Simulation summary

PET-OMat-S+D3(BJ) (machine-learned potential) run on BiSbSe₃ (space group R3m, no. 160) (remark: without LO-TO splitting) finished: highest phonon wavenumber at q = 0 (without LO–TO splitting) = 196 cm^-1
PBEsol run on Hf₄Ti₃N₇ (hafnium titanium nitride) (space group C2/m, no. 12) finished: cell volume per atom = 10.6 Å^3/atom
PBE+D3 run on Mg₂ZnO₃ (magnesium zinc oxide) (space group Immm, no. 71), -1% (010) biaxial strain finished: computed E_g (direct) = 3.409 eV
PBEsol run on intermetallic NiIrCo (space group P3m1, no. 156), applied [0001]–[112̄0] shear of +3% (remark: doubtful) finished: magnetization M = 0.00 μ_B/atom